Task: estimate the r2SCAN result for an O atom (bonded to 3 Ga and 1 Zn; 3.75 Å from the defect) at an O vacancy (charge 0; the missing O was bonded to 3 Ga; nearest metals Ga at 1.5 Å, Ga at 1.5 Å, Ga at 2.4 Å, Ga at 2.9 Å and Ga at 3.3 Å) in amorphous Ga-Zn-O with Ga:Zn = 5:1 (remark: such values missed their lab check; a learned potential made the glass).
Answer: quadrupole coupling C_Q of ¹⁷O 2.97 MHz and field-gradient asymmetry η 0.27

Q: What does LAK on r2SCAN geometries give for an O atom (bonded to 4 In; 3.38 Å from the defect) at an O vacancy with one H 2.5 Å away (charge -1; as H on metal; the missing O was bonded to 3 In and 1 Ga; the metals nearest to the vacant site are Ga at 1.6 Å, In at 2.1 Å, In at 2.2 Å, In at 2.4 Å and In at 3.6 Å) in a-InGaZnO (In:Ga:Zn = 10:1:1) (remark: such values missed their lab check; a learned potential made the glass; the structure isn't a minimum in HSE06; metals trap two of the electrons, and in HSE06 such forms are almost never as stable as charge +1; the sign means little, as η is near 1)?
A: The quadrupole coupling C_Q of ¹⁷O is 2.36 MHz.

Task: estimate the r2SCAN result for an O atom (neighbours In at 2.05 Å (which has 6 O), In at 2.07 Å (6 O), In at 2.29 Å (5 O), In at 2.50 Å (4 O); 3.19 Å from the defect) at an O vacancy holding one H (charge -1; as H on metal; the missing O was bonded to 2 In and 2 Zn; nearest metals In at 1.4 Å, In at 2.3 Å, Zn at 2.4 Å, Zn at 3.1 Å and Zn at 3.1 Å) in a-InGaZnO (In:Ga:Zn = 2:1:3) (remark: such values missed their lab check; a learned potential made the glass; it may ionize in a larger cell; metals trap two of the electrons, and in HSE06 such forms are almost never as stable as charge +1).
Answer: quadrupole coupling C_Q of ¹⁷O 3.79 MHz and field-gradient asymmetry η 0.37

Q: What does LAK on r2SCAN geometries give for an O atom (bonded to 3 In; 3.19 Å from the defect) at an O vacancy (charge 0; the missing O was bonded to 4 In; nearest metals In at 1.8 Å, In at 1.9 Å, In at 1.9 Å, In at 3.6 Å and In at 3.7 Å) in a-InGaZnO (In:Ga:Zn = 5:1:3) (remark: such values missed their lab check; a learned potential made the glass)?
A: The quadrupole coupling C_Q of ¹⁷O is 4.73 MHz.

Task: estimate the r2SCAN with semicore states result for an O atom (bonded to 3 Zn at 1.90 to 1.93 Å) in amorphous Ga-Zn-O with Ga:Zn = 1:2 (defect-free, quenched sample 7) (remark: such values missed their lab check; a learned potential made the glass).
Answer: quadrupole coupling C_Q of ¹⁷O 4.35 MHz

Task: estimate the LAK on r2SCAN geometries result for an O atom (bonded to 3 Ga at 1.85 to 1.89 Å) in a-Ga2O3 (defect-free, quenched sample 5) (remark: such values missed their lab check; a learned potential made the glass).
Answer: quadrupole coupling C_Q of ¹⁷O 5.16 MHz

Task: estimate the HSE06 on r2SCAN geometries result for an O atom (neighbours Ga at 1.76 Å (which has 3 O), In at 2.06 Å (6 O), Zn at 2.17 Å (5 O); 3.11 Å from the defect) at an O vacancy (charge +2; the missing O was bonded to 2 In and 2 Ga; nearest metals Ga at 2.4 Å, In at 2.5 Å, Ga at 2.6 Å, In at 2.9 Å and In at 3.6 Å) in amorphous In-Ga-Zn oxide (In:Ga:Zn = 2:3:1) (remark: such values missed their lab check; a learned potential made the glass).
Answer: quadrupole coupling C_Q of ¹⁷O 6.40 MHz and field-gradient asymmetry η 0.64

Task: estimate the LAK on r2SCAN geometries result for an O atom (neighbours Zn at 1.97 Å (which has 4 O), Zn at 1.98 Å (3 O), Zn at 2.07 Å (4 O), In at 2.31 Å (5 O); 2.62 Å from the defect) at an O vacancy holding one H (charge +1; as H on metal; the missing O was bonded to 2 In and 2 Zn; nearest metals Zn at 1.9 Å, Zn at 2.2 Å, In at 2.4 Å, In at 2.4 Å and Zn at 3.1 Å) in amorphous In-Zn oxide (In:Zn = 1:3) (remark: such values missed their lab check; a learned potential made the glass).
Answer: quadrupole coupling C_Q of ¹⁷O 1.72 MHz and field-gradient asymmetry η 0.68

Task: estimate the HSE06 on r2SCAN geometries result for an O atom (bonded to 3 Ga; 2.82 Å from the defect) at an O vacancy with one H 2.2 Å away (charge -1; as H on metal; the missing O was bonded to 3 Ga; the metals nearest to the vacant site are Ga at 1.5 Å, Ga at 1.6 Å, Ga at 2.2 Å, In at 3.2 Å and Ga at 3.4 Å) in amorphous In-Ga-O with In:Ga = 1:5 (remark: such values missed their lab check; a learned potential made the glass; metals trap two of the electrons, and in HSE06 such forms are almost never as stable as charge +1).
Answer: quadrupole coupling C_Q of ¹⁷O 5.20 MHz

Task: estimate the HSE06 on r2SCAN geometries result for an O atom (bonded to 2 In and 2 Zn; 2.46 Å from the defect) at interstitial H (charge -1; as H on metal; nearest metals In at 1.8 Å, In at 2.1 Å, In at 2.4 Å, Zn at 3.0 Å and Zn at 3.1 Å) in amorphous In-Zn-O with In:Zn = 2:1 (remark: such values missed their lab check; a learned potential made the glass; usually not the lowest form at this charge).
Answer: quadrupole coupling C_Q of ¹⁷O -2.10 MHz

Q: What does LAK on r2SCAN geometries give for an O atom (bonded to 4 In; 2.98 Å from the defect) at an O vacancy holding one H (charge +1; as H on metal; the missing O was bonded to 3 In; nearest metals In at 2.1 Å, In at 2.3 Å, In at 2.4 Å, Zn at 3.1 Å and In at 3.8 Å) in amorphous In-Zn-O with In:Zn = 5:1 (remark: such values missed their lab check; a learned potential made the glass)?
A: The quadrupole coupling C_Q of ¹⁷O is -2.19 MHz.

Task: estimate the LAK on r2SCAN geometries result for an O atom (bonded to 2 In and 2 Zn; 3.47 Å from the defect) at interstitial H (charge -1; as a hydroxyl; nearest metals Zn at 2.5 Å, Ga at 2.5 Å, Zn at 2.5 Å, Ga at 2.7 Å and Zn at 3.0 Å) in a-InGaZnO (In:Ga:Zn = 1:3:6) (remark: such values missed their lab check; a learned potential made the glass; metals trap two of the electrons, and in HSE06 such forms are almost never as stable as charge +1; includes a lasting rearrangement of the glass).
Answer: quadrupole coupling C_Q of ¹⁷O -2.77 MHz

Task: estimate the r2SCAN result for an O atom (bonded to 1 In, 1 Ga and 1 Zn; 3.12 Å from the defect) at an O vacancy (charge +2; the missing O was bonded to 2 Ga and 2 Zn; nearest metals Ga at 2.1 Å, Zn at 2.2 Å, Zn at 2.3 Å, Ga at 2.4 Å and In at 3.4 Å) in amorphous InGaZnO4 (cooled at 3 K/ps) (remark: such values missed their lab check; a learned potential made the glass).
Answer: quadrupole coupling C_Q of ¹⁷O 4.91 MHz and field-gradient asymmetry η 0.62

Task: estimate the r2SCAN result for an O atom (bonded to 2 In and 1 Ga; 3.75 Å from the defect) at an O vacancy (charge 0; the missing O was bonded to 2 In and 2 Zn; nearest metals Zn at 1.6 Å, Zn at 1.8 Å, In at 1.8 Å, In at 2.5 Å and Zn at 3.7 Å) in a-InGaZnO (In:Ga:Zn = 3:1:1) (remark: such values missed their lab check; a learned potential made the glass).
Answer: quadrupole coupling C_Q of ¹⁷O 4.74 MHz and field-gradient asymmetry η 0.57

Task: estimate the LAK on r2SCAN geometries result for an O atom (bonded to 4 Zn; 3.49 Å from the defect) at an O vacancy (charge +2; the missing O was bonded to 1 In and 2 Zn; nearest metals Zn at 2.0 Å, In at 2.1 Å, Zn at 2.4 Å, Zn at 3.4 Å and Zn at 3.4 Å) in amorphous In-Zn-O with In:Zn = 1:1 (remark: such values missed their lab check; a learned potential made the glass; includes a lasting rearrangement of the glass).
Answer: quadrupole coupling C_Q of ¹⁷O -1.64 MHz

Task: estimate the LAK on r2SCAN geometries result for an O atom (bonded to 3 In and 1 Ga; 3.91 Å from the defect) at interstitial H (charge -1; as H on metal; nearest metals In at 1.7 Å, In at 2.0 Å, In at 3.0 Å, In at 3.3 Å and In at 3.4 Å) in amorphous In-Ga-O with In:Ga = 3:1 (remark: such values missed their lab check; a learned potential made the glass; usually not the lowest form at this charge).
Answer: quadrupole coupling C_Q of ¹⁷O -2.32 MHz

Q: What does LAK on r2SCAN geometries give for an O atom (bonded to 1 In and 2 Ga; 2.65 Å from the defect) at an O vacancy (charge 0; the missing O was bonded to 1 In, 1 Ga and 2 Zn; nearest metals In at 1.7 Å, Zn at 1.9 Å, Zn at 2.2 Å, Ga at 2.6 Å and In at 3.6 Å) in a-InGaZnO (In:Ga:Zn = 3:2:1) (remark: such values missed their lab check; a learned potential made the glass; includes a lasting rearrangement of the glass; the sign means little, as η is near 1)?
A: The quadrupole coupling C_Q of ¹⁷O is -4.64 MHz.

Q: What does LAK on r2SCAN geometries give for an O atom (bonded to 2 Ga and 2 Zn; 2.72 Å from the defect) at an O vacancy (charge +2; the missing O was bonded to 3 Ga and 1 Zn; nearest metals Ga at 2.1 Å, Ga at 2.3 Å, Ga at 2.3 Å, Zn at 2.4 Å and Ga at 3.0 Å) in a-InGaZnO (In:Ga:Zn = 1:3:2) (remark: such values missed their lab check; a learned potential made the glass)?
A: The quadrupole coupling C_Q of ¹⁷O is 2.61 MHz.

Q: What does r2SCAN with semicore states give for an O atom (bonded to 2 Ga and 1 Zn at 1.80 to 1.95 Å) in amorphous Ga-Zn-O with Ga:Zn = 2:1 (defect-free, quenched sample 4) (remark: such values missed their lab check; a learned potential made the glass)?
A: The quadrupole coupling C_Q of ¹⁷O is 5.70 MHz.

Task: estimate the LAK on r2SCAN geometries result for an O atom (bonded to 2 Ga and 1 Zn; 2.57 Å from the defect) at an O vacancy holding one H (charge +1; as H on metal; the missing O was bonded to 1 Ga and 3 Zn; nearest metals Zn at 1.9 Å, Zn at 1.9 Å, Ga at 2.0 Å, Zn at 2.4 Å and Zn at 3.7 Å) in amorphous Ga-Zn-O with Ga:Zn = 1:1 (remark: such values missed their lab check; a learned potential made the glass).
Answer: quadrupole coupling C_Q of ¹⁷O 4.56 MHz

Task: estimate the LAK on r2SCAN geometries result for an O atom (bonded to 2 In, 1 Ga and 1 Zn; 3.98 Å from the defect) at interstitial H (charge -1; as H on metal; nearest metals Zn at 1.9 Å, In at 1.9 Å, Zn at 2.2 Å, Zn at 2.5 Å and Zn at 3.2 Å) in a-InGaZnO (In:Ga:Zn = 1:1:4) (remark: such values missed their lab check; a learned potential made the glass; usually not the lowest form at this charge; includes a lasting rearrangement of the glass).
Answer: quadrupole coupling C_Q of ¹⁷O -2.36 MHz

Q: What does LAK on r2SCAN geometries give for an O atom (bonded to 2 In and 1 Ga at 1.84 to 2.21 Å) in amorphous In-Ga oxide (In:Ga = 2:1) (defect-free, quenched sample 5) (remark: such values missed their lab check; a learned potential made the glass)?
A: The quadrupole coupling C_Q of ¹⁷O is 5.07 MHz.

Q: What does LAK on r2SCAN geometries give for an O atom (bonded to 2 Ga and 1 Zn at 1.86 to 2.08 Å) in amorphous In-Ga-Zn oxide (In:Ga:Zn = 1:4:1) (defect-free, quenched sample 3) (remark: such values missed their lab check; a learned potential made the glass)?
A: The quadrupole coupling C_Q of ¹⁷O is 4.64 MHz.

Q: What does r2SCAN give for an O atom (bonded to 1 In, 1 Ga and 1 Zn; 3.15 Å from the defect) at an O vacancy holding one H (charge +1; as H on metal; the missing O was bonded to 1 In and 2 Ga; nearest metals Ga at 1.7 Å, In at 2.7 Å, Ga at 2.9 Å, Ga at 3.0 Å and Zn at 3.1 Å) in amorphous In-Ga-Zn oxide (In:Ga:Zn = 1:2:1) (remark: such values missed their lab check; a learned potential made the glass)?
A: The quadrupole coupling C_Q of ¹⁷O is 5.23 MHz and the field-gradient asymmetry η is 0.56.